Computed values

## Al4CuNi5(1 0 1) in P4/mmm, tetragonal, film thickness 11.3 Å
optPBE-vdW results
remark: doubtful: it includes the strain energy of another functional's geometry
surface energy: 2.19 J/m²

## ordered Cs0.2K0.8H(1 0 0) in C2/m, monoclinic, film thickness 11.7 Å
PET-OMAD-S+D3(BJ) (machine-learned potential) results
surface energy: 0.46 J/m²

## Al27Cu2Ni16 in Cm, middle pair
r²SCAN results
density of states within about 0.4 eV of the Fermi level: 0.236 states/eV per atom
interaction energy of the pair (negative for attraction): 0.008 eV

## Pd4Te in P-421c, (001) surface, 11.5 Å film
PBEsol+DMFT results
largest lasting moment of a d shell in the paramagnet: 0.049 μB
largest instantaneous moment of a d shell: 0.666 μB
mass enhancement of the quasiparticles: 1.077

## Al4AsSb3 in P3m1
MACE-MPA-0 (machine-learned potential) results
shear modulus (Hill average): 25.57 GPa
Young's modulus (Hill average): 66.42 GPa
elastic constant C11: 88.60 GPa
elastic constant C12: 39.40 GPa
elastic constant C13: 33.88 GPa
elastic constant C33: 103.5 GPa

## Cu4AgPt2(11-20) in R3m, rhombohedral, film thickness 5.4 Å
r²SCAN results
work function: 4.56 eV

## Mg2TeCl2 in R-3m, rhombohedral, Sb_Te defect, on 1 of 7 sublattice sites
rVV10 results
remark: doubtful: the moment doesn't fit the electron count, so bands are partly filled on this k-mesh
net spin moment of the cell: 0.556 μB
largest spin moment on one atom: 0.123 μB

## IrBa2O4 in I4/mmm, tetragonal, C_O defect (next to 1 Ir), on 1 of 20 sublattice sites
r²SCAN results
lattice constant a: 4.034 Å
lattice constant c: 13.42 Å
mean distance from the doped site to its nearest neighbour: 1.732 Å
change in volume per atom: 1.702 %

## GaHg2CsTe4(0 0 1) in I222, orthorhombic, film thickness 14.1 Å
PBEsol+D3 results
remark: doubtful: it includes the strain energy of another functional's geometry
surface energy: 0.27 J/m²

## Mg2Rh5GaB2 in P4/mbm, Cd substituting for Ga, 1 in 4
DFT-LDA results
density of states within about 0.4 eV of the Fermi level: 0.314 states/eV per atom

## lithium gallium selenide (LiGaSe2) in I-42d, tetragonal
HSE results
formation energy: -1.05 eV per atom

## Ag8Cr(0 0 1) in I4/mmm, tetragonal, film thickness 8.1 Å
PET-OMat-S (machine-learned potential) results
surface energy: 0.86 J/m²

## SnBePAs in I212121, orthorhombic
r²SCAN results
lattice constant a: 5.512 Å
lattice constant b: 5.517 Å
lattice constant c: 11.07 Å

## GaPd2Sc2 in Immm, orthorhombic, neutral Ga_i defect, relative to the pure elements, supercell of 30 atoms
r²SCAN results
formation energy: -0.08 eV

## Hf5C4N in C2/m, Mo substituting for Hf (site 1 of 3), 1 in 15
optB88-vdW results
density of states within about 0.4 eV of the Fermi level: 0.205 states/eV per atom

## Ir2HfMg(1 1 0) in Fm-3m, cubic, film thickness 8.9 Å
r²SCAN results
mean distance to the nearest neighbour: 2.672 Å
distance between the film's outermost nuclei: 7.385 Å
shortest distance between two atoms: 2.620 Å